DFT results

Y5Pd4Au (P4/mmm) / r2SCAN / electrons per atom (filled shells, Y 4d): 2.0 / band centre from the Fermi level (filled shells, Y 4d): -2.43 eV / electrons per atom (filled shells, Pd 4d): 9.3 / band centre from the Fermi level (filled shells, Pd 4d): -3.39 eV / electrons per atom (filled shells, Au 5d): 9.6 / band centre from the Fermi level (filled shells, Au 5d): -5.26 eV
Sr3La3Ge4 (Amm2) / r2SCAN / electrons per atom (filled shells, Ge 4p): 3.3 / band centre from the Fermi level (filled shells, Ge 4p): -1.60 eV
Ti4ZnSnC2 (P-6m2) / r2SCAN / electrons per atom (filled shells, Sn 5p): 2.9 / electrons per atom (filled shells, C 2p): 3.4 / band centre from the Fermi level (filled shells, C 2p): -3.50 eV
Cs3PO3S (P2_1/m) / r2SCAN / electrons per atom (filled shells, Cs 5p): 5.9 / band centre from the valence band top (filled shells, Cs 5p): -7.53 eV / electrons per atom (filled shells, P 3p): 1.5 / band centre from the valence band top (filled shells, P 3p): -5.61 eV / electrons per atom (filled shells, O 2p): 5.1 / band centre from the valence band top (filled shells, O 2p): -2.54 eV
LaMnFeSi2 (I-4m2) / r2SCAN / electrons per atom (filled shells, La 5d): 2.4 / band centre from the Fermi level (filled shells, La 5d): -2.70 eV / electrons per atom (filled shells, La 4f): 0.2 / band centre from the Fermi level (filled shells, La 4f): -1.91 eV / electrons per atom (filled shells, Mn 3d): 5.7 / band centre from the Fermi level (filled shells, Mn 3d): -2.77 eV
Na5Y4Si4O16F (I-4) / r2SCAN / electrons per atom (filled shells, F 2p): 5.6 / band centre from the valence band top (filled shells, F 2p): -3.26 eV
AgMg2NpO6 (R3) / r2SCAN / electrons per atom (filled shells, Ag 4d): 9.8 / band centre from the valence band top (filled shells, Ag 4d): -1.69 eV / electrons per atom (filled shells, Np 6d): 1.7 / band centre from the valence band top (filled shells, Np 6d): -4.43 eV / electrons per atom (filled shells, Np 5f): 3.5 / band centre from the valence band top (filled shells, Np 5f): -2.50 eV
Y5As2O10Br (C2/m) / r2SCAN / electrons per atom (filled shells, Y 4d): 1.2 / band centre from the valence band top (filled shells, Y 4d): -3.22 eV / electrons per atom (filled shells, As 4s): 1.3 / band centre from the valence band top (filled shells, As 4s): -7.04 eV / electrons per atom (filled shells, As 4p): 1.8 / band centre from the valence band top (filled shells, As 4p): -4.28 eV
MgPd2In (Cmcm) / r2SCAN / electrons per atom (filled shells, Pd 4d): 9.5 / band centre from the Fermi level (filled shells, Pd 4d): -3.23 eV / electrons per atom (filled shells, In 5s): 1.2 / band centre from the Fermi level (filled shells, In 5s): -6.48 eV / electrons per atom (filled shells, In 5p): 2.4 / band centre from the Fermi level (filled shells, In 5p): -3.38 eV
GaAsSeS3 (P1) / r2SCAN+rVV10 / electrons per atom (filled shells, Se 4p): 4.3 / band centre from the valence band top (filled shells, Se 4p): -2.01 eV / electrons per atom (filled shells, S 3p): 4.5 / band centre from the valence band top (filled shells, S 3p): -2.43 eV
ScVCo (Imma) / r2SCAN / electrons per atom (filled shells, Sc 3d): 1.9 / band centre from the Fermi level (filled shells, Sc 3d): -1.64 eV / electrons per atom (filled shells, V 3d): 4.0 / band centre from the Fermi level (filled shells, V 3d): -1.69 eV / electrons per atom (filled shells, Co 3d): 7.9 / band centre from the Fermi level (filled shells, Co 3d): -1.98 eV
Sc3Au2In (P4/mmm) / r2SCAN / electrons per atom (filled shells, In 5p): 2.6 / band centre from the Fermi level (filled shells, In 5p): -2.62 eV